DFT results

According to r²SCAN, BaIn2Sn3 (space group P6/mmm) has a V/N of 31.4 Å^3/atom.
According to r²SCAN, the calcium copper oxide CaCu3O4 (space group Cmmm) has a V/N of 12.0 Å^3/atom.
At the r2SCAN+rVV10 level, Cr1 Cs1 P2 S4 Se3 (space group C2) shows a V/N of 26.7 Å^3/atom.
At the r²SCAN level, Ti3NbFe (space group C2/m) shows a V/N of 15.7 Å^3/atom.
According to r²SCAN, the chromium niobium telluride CrNb2Te4 (space group C2/m) has a V/N of 24.5 Å^3/atom.
At the r²SCAN level, Cr2NiPd9 (space group P4/mmm) shows a V/N of 14.5 Å^3/atom.
According to r²SCAN, the manganese nickel antimonide MnNi4Sb (space group C2/m) has a V/N of 12.5 Å^3/atom.
At the r2SCAN+rVV10 level, As1 Au2 Ba2 P1 (space group P-6m2) shows a V/N of 26.2 Å^3/atom.
At the r²SCAN level, B4 Ba1 Se7 (space group Pmn21) shows a V/N of 19.9 Å^3/atom.
At the r²SCAN level, Ac4 O4 Se3 (space group Amm2) shows a V/N of 23.4 Å^3/atom.
According to r²SCAN, intermetallic Sc2CrRu3 (space group P63/mmc) has a V/N of 16.0 Å^3/atom.
According to r²SCAN, V2Cr4Ga3N3 (space group C2/c) has a V/N of 11.8 Å^3/atom.